Simulation summary

[r2SCAN] CoCl2, sheet, +3.6% biaxial strain in its plane: magnetization M = 1.0 μ_B/atom
[PBE] G-phase Nb₆Ni₁₆Ge₇: magnetization M = 0.0 μ_B/atom
[PBE+U] RbPtFeF₅ (space group #74): magnetization M = 0.0 μ_B/atom
[LDA] MoV₃Se₈ (space group #12), -2.4% biaxial strain in the (001) plane: magnetization M = 0.2 μ_B/atom